Calculated properties

1. thermal ALD of Ru on Ru(10-15) from Ru(acac)3, then O3, then H2, doses: 10 Pa for 2 s then 100 Pa for 10 s then 100 Pa for 10 s, with 5 s purges, acac: acetylacetonate: a mean-field microkinetic model on RPBE//rev-vdW-DF2 (worse than guessing on published processes) (remark: this model missed its lab check; every site acts as a step edge in the model; the precursor already loosens a ligand as it lands; the model has no sink for the precursor's carbon, so any that stays limits growth; self-limited growth) net GPC (Ru, 200 °C) 0.40 atoms/nm²